According to optB88-vdW//rev-vdW-DF2, adsorbed CH$_{3}$C(CH)N on Al/Ni-terminated NiAl(110) (remark: the same calculation in rev-vdW-DF2 missed its lab check) has a ΔE$_{f}$ (vs. CH$_{4}$(g), NH$_{3}$(g), H$_{2}$(g)) of 3.06 eV.
According to RPBE//rev-vdW-DF2, Ir(C$_{2}$H$_{4}$)(acac)(ads) on Ir(111) (acac: acetylacetonate) (remark: the same calculation in rev-vdW-DF2 missed its lab check) has a formation energy w.r.t. Ir(s) + CH$_{4}$(g) + H$_{2}$O(g) + H$_{2}$(g) of 9.34 eV.